First-principles data

Compound; System; Method; Remark; per-cell gain in infrared absorption intensity, given as that of one equally tall line [km/mol]
Si(100)-(2×1) surface made up of H–Si–Si–NH2 dimers with all NH2 groups on one side of the row; "gain peak (mostly the Si-H stretch of SiH bonded to three Si; the higher in wavenumber of 2 such) in the infrared difference spectrum (after less before, reacting groups only, field normal to the surface, 20 cm-1 line width) of the step N-H* + MoO2Cl2 → N-MoO2Cl* + HCl, 1.2 nm² cell"; r2SCAN+rVV10; "not checked against measurements; this method's intensities are noisy on Si and Ge, and weak ones by twofold or more; the product may have lower forms"; 7.0
amorphous SiO2 with 4.1 OH per nm²; gain peak (mostly the antisymmetric C-H stretch of CH3 bonded to C) in the infrared difference spectrum (after less before, reacting groups only, field normal to the surface, 20 cm-1 line width) of the step O-H* + Si(nPr)(OMe)3 → O-Si(nPr)(OMe)2* + MeOH, 1.5 nm² cell; r2SCAN+rVV10; "not checked against measurements; one small patch, and a learned potential made the glass; the product may have lower forms"; 27